Simulation summary

When the aqueous oxidation of the Si-H bond of SiH2F-H by HO2⁻ (3 further explicit waters, etchant at 1 mol/L, multistep oxidation) is calculated with LC-ωPBE-D3(BJ)/SMD//B3LYP-D4 (remark: this method missed its lab check), the Gibbs free energy of association of the separated reactants into the reactant complex at 25 °C is 31.0 kJ mol⁻¹, the G_rel of the intermediate (adduct, 25 °C, separated reactants as reference) is -34.2 kJ mol⁻¹, the relative Gibbs energy of TS2 at 25 °C (forming H-O, breaking Si-H and O-O, transferring H, separated reactants = 0) is 58.8 kJ mol⁻¹ and the ΔGPC relative to isolated reactants (T = 25 °C) is -459.5 kJ mol⁻¹. We ran RPBE//r2SCAN+rVV10 on the reaction SiH3Cl(g) → SiH3* + Cl* (dissociative adsorption) at two neighbouring top atoms (bare Si and bare Si) on otherwise hydrogen-covered silicon (111) surface (slab model with a 1.15 nm² lateral cell) (remark: not checked against measurements) and found that its binding energy before reaction (negative if bound) is 0.16 eV and its energy of reaction, from isolated reactants to product is -2.01 eV. We ran r2SCAN on a single interstitial Rb atom in a-Al₂O₃ (EF at midgap) (remark: not checked against measurements; a learned potential made the glass) and found that its most stable charge state is 1 e. When an O atom (bonded to 1 H at 0.97 Å, 1 Al at 1.94 Å, 1 Cu at 2.09 Å and 1 Ga at 2.10 Å; bonded to the added H and Cu; 0.7 Å into the amorphous InGaZnO4 from the interface) at Cu on Ga's site with added H (charge 0; spin moment 1 μB; 1.6 Å into the amorphous InGaZnO4 from the interface) in a stack of Al₂O₃ on InGaZnO₄ (both amorphous) is calculated with PBEsol ΔSCF on HSE06 geometries (remark: atoms' shifts narrowly missed their lab check; one small model of the interface), the initial-state contribution to the O 1s core-level shift relative to the mean line position inside defect-free amorphous InGaZnO₄ is 0.11 eV and the O 1s binding energy shift arising from final-state effects, relative to the average line inside the amorphous InGaZnO₄ in the absence of the defect is 1.10 eV. When Ni(CH₂CHCH₂)₂_ads → Ni(CH₂CHCH₂)(CH₂CCH₂)_ads + H_ads on silicon-terminated NiSi₂(111) is calculated with rev-vdW-DF2 (remark: the barrier may be too low, as DFT didn't follow the whole path), the C-H bond length in the transition state (breaking bond) is 1.76 Å, the magnitude of the imaginary vibrational wavenumber at the saddle point, slab kept rigid is 784 cm^-1, the net QTAIM charge on the adsorbate in the transition state is -1.35 e and the ZPE(TS) − ZPE(reactant state) is -0.17 eV. When Co(CH₂CCH₂)(CO)₂(a) → Co(CO)₂(a) + CH₂CCH₂(a) on the cobalt (0001) surface is calculated with harmonic transition-state theory on optB88-vdW//rev-vdW-DF2 (remark: the same calculation in rev-vdW-DF2 missed its lab check on barriers; the program warned about an electronic state), the log₁₀(k_−1/s⁻¹), reverse step, per site with θ = 1 for each reacting adsorbate, T = 300 °C is 10.6. When bond scission in adsorbed CH₂C(O)CHC(CH₂)O yielding CH₂CCHC(CH₂)O* + O* on the Ni/Si termination of NiSi(010) (Miller indices for b < a < c) is calculated with rev-vdW-DF2 (remark: not checked against measurements), the energy change of the surface reaction, each species adsorbed on its own is -0.71 eV. We ran ωB97X-D3(BJ) on gaseous Pt(allyl)2⁺ (doublet, cation of: bis(allyl)platinum) and found that its shortest center-to-ligand Pt-C distance is 2.129 Å, its max. central atom-ligand distance d(Pt-C) is 2.184 Å and its allyl-Pt-allyl angle is 160 degrees. When the I3 (T2) fault on the (0001) plane of hexagonal Ge (P6₃/mmc, no. 194) is calculated with r2SCAN (remark: not checked against measurements), the fault energy per unit area is -88.6 mJ/m² and the unrelaxed fault energy is -84.6 mJ/m². We ran optB88-vdW//rev-vdW-DF2 on an adlayer of dmap on Ni-terminated δ-Ni2Si(100) (axes b < a < c) (1.05 nm² cell, dmap: 1-dimethylamino-2-propoxide) (remark: not checked against measurements; a forced packing, past saturation) and found that its adsorbate formation energy, averaged over the adlayer at 4.8/nm², with respect to CH₄(g), H₂O(g), NH₃(g) and H₂(g) is 3.92 eV. When the gas-phase DEA channel AsCl₂(SH) + e⁻ → AsCl₂⁻ + SH is calculated with r2SCAN-D4//ωB97X-D3(BJ) (remark: not checked against measurements; a ground state's spin is unsure), the thermodynamic threshold (T = 0 K) is 0.83 eV. We ran HSE06 on a Fe substitutional on In in c-In₂O₃ (In site with O coordination number 6 and average bond distance 2.18 Å, supercell moment 3 μB for charge +2, 4 μB for charge +1, metastable atomic arrangement for charge +1) (remark: a lower electronic state was found; the carrier changes its orbital on the way; such barriers missed their lab check, and real ones can be far lower) and found that its electron capture barrier from Marcus theory (initial charge state +2) is 0.43 eV. We ran HSE06 on r2SCAN geometries on an O atom (bonded to 1 In, 1 Ga and 1 Zn; 3.39 Å from the defect) at interstitial H (charge +1; as a hydroxyl; nearest metals Zn at 2.3 Å, In at 2.7 Å, In at 2.7 Å, In at 2.8 Å and Zn at 3.0 Å) in a-InGaZnO₄ obtained at a quenching rate of 3 K ps⁻¹ (remark: such values missed their lab check; a learned potential made the glass; the sign means little, as η is near 1) and found that its ¹⁷O quadrupolar coupling constant C_Q is 2.80 MHz. We ran ωB97M-V//PBE0-D3(BJ) on the gas-phase reaction Co(acac)(CO)2 + H2 → CoH(CO)2 + Hacac (acac: acetylacetonato) (remark: not checked against measurements; a ground state's spin is unsure) and found that its reaction enthalpy at 298 K is 164.3 kJ mol⁻¹, its ΔG (298 K, 1 bar) is 142 kJ mol⁻¹, its ΔG (500 K, 1 bar) is 125 kJ mol⁻¹ and its ΔG (700 K, 1 bar) is 109 kJ mol⁻¹. We ran HSE06 + transition-state theory with r2SCAN prefactors on hydrogen interstitial (H_i) in amorphous Ga-Zn oxide with Ga:Zn = 1:5 (mean over samples) (remark: a learned potential made the glass; the activation energy is too high, to judge by measurements) and found that its activation energy Ea for diffusion of the defect with charge +1 between 100 and 400 °C is 1.25 eV. When polar o-ZrO₂ with 6.25% of the cations replaced by Sc and 1.56% of the O sites left vacant as compensation (Zr₃₀Sc₂O₆₃ SQS (one configuration), (111) film, in-plane strain -1% biaxial, single domain, long axis labelled 1, polarization axis labelled 3 with its sense taken from the fluorite parent) is calculated with r2SCAN (remark: not checked against measurements), the elastic stiffness coefficient c44 (Voigt notation) is 81 GPa, the elastic stiffness coefficient c55 (Voigt notation) is 82 GPa and the elastic stiffness coefficient c66 (Voigt notation) is 116 GPa. When a C atom (in C2H6Si; bonded to 3 H and Si; one of 2 alike) of reacted SiMe3Cl (split into C2H6Si (on Ru), CH3 (on Ru) and Cl (on Al and Ru)) on RuAl(110) (clean surface) (coverage 1.00 × 10¹⁴ cm⁻²) is calculated with PBEsol ΔSCF on r2SCAN+rVV10 geometries (remark: its lab check passed, but had no case like this; other products may be lower), the binding energy of the C 1s photoemission line (zero at the Fermi level, calibrated using one measured line) is 283.54 eV. We ran r2SCAN+rVV10 on antipolar orthorhombic (Pbca) ZrO2 with Ce on 12.5% of the cation sites, with the dopants clustered on neighbouring sites (supercell of Zr₂₈Ce₄O₆₄, σij = 0 for all components) and found that its minimum pseudocubic lattice parameter is 5.089 Å, its intermediate pseudo-cubic cell parameter is 5.136 Å and its longest pseudocubic lattice parameter is 5.293 Å. We ran r2SCAN + T-matrix and Boltzmann transport on a Gd substitutional on Si in 4H-SiC (P6₃mc, no. 186) (4H, Si(k) site, q = -1, defect concentration 1×10²⁰ cm⁻³, free-carrier scattering neglected, directionally averaged) (remark: this method missed its lab check on dopants that give free carriers; the defect's scattering is probably a little low) and found that its phonon thermal conductivity at 200 K is 177 W/m-K, its phonon thermal conductivity at 400 K is 107 W/m-K and its phonon thermal conductivity at 600 K is 79.9 W/m-K. When a Si substitutional on Hf next to a N substitutional on O in ferroelectric orthorhombic HfO₂ (most stable configuration of each charge state) is calculated with HSE06 (remark: its two charges lie on unlike sites or axes; not checked against measurements), the charge-state transition level (+1/-1) referenced to the VBM is 2.32 eV, the d(ET − EV)/dp, +1/-1 level is 5 meV/GPa and the rate of change with pressure of EC − ET for the (+1/-1) level is 4 meV/GPa. We ran r2SCAN+rVV10 on the reaction Si-O + H2S → Si-SH + H-O of one molecule with one Si-O bond in organosilicate glass (SiCOH) with two methyl groups to three Si (modelled as Si27C18O45H54) (at one 1.64 Å bond picked for a low product, with the attacked Si bonded to 3 O and 1 C, and the leaving O to 2 Si at an angle of 134° to the bond, with the molecule beside it, before it reacts) (remark: the glass is a bond-switching model) and found that its distance between the attacked Si and the leaving O is 1.63 Å, its distance of the molecule's sulfur atom from the attacked silicon atom is 4.23 Å, its S(molecule)–H(transferred) distance is 1.34 Å and its d(O_leaving–H_transferred) is 2.60 Å. When Dy-substituted wurtzite GaN (33.3% cation-site substitution) (σ = 0, single SQS configuration, Ga₃₂Dy₁₆N₄₈) is calculated with r2SCAN+rVV10, the average effective coordination number of Ga is 3.9, the average bond length of Ga is 1.973 Å, the average effective coordination number of Dy is 4.0, the average bond length of Dy is 2.235 Å, the average effective coordination number of N is 3.6 and the average bond length of N is 2.020 Å. We ran rev-vdW-DF2 on the elementary step CH₂CHCH* + O* → CH₂CHC* + OH* on Ru(0001) (remark: not checked against measurements) and found that its energy change of the surface reaction, each species adsorbed on its own is 0.38 eV. We ran r2SCAN+rVV10 on NH₃ adsorbed on fluorinated wurtzite ZnO(0001), with 5.6 bridging F per nm² (coverage 0.92 × 10¹⁴ cm⁻², molecular state) (remark: not checked against measurements; the slab has an unscreened polarization field; a bond of the surface opens) and found that its Ead (negative values indicate attraction to the surface) is -1.39 eV.